First-principles data

InGaZnO₄ (amorphous), O atom (bonded to 2 In and 1 Ga; 3.60 Å from the defect) at interstitial H (charge -1; as a hydroxyl; nearest metals Ga at 2.4 Å, Ga at 2.5 Å, Ga at 2.7 Å, In at 2.8 Å and Ga at 2.9 Å) | HSE06 on r2SCAN geometries (remark: such values missed their lab check; a learned potential made the glass; it may ionize in a larger cell; metals trap two of the electrons, and in HSE06 such forms are almost never as stable as charge +1; the sign means little, as η is near 1) | NQCC C_Q for ¹⁷O: 4.62 MHz